## Na(CH4ON2)Cl·H2O (C2, no. 5), (20-1) face, outermost layer H, subsurface HCl, from the bulk band edges
r2SCAN+rVV10 results
ionization potential (IP): 7.02 eV

## Ca3Al2N4 (P21/c, no. 14), (001) face, outermost layer N, subsurface Ca, from the bulk band edges
r²SCAN results
ionization potential (IP): 3.50 eV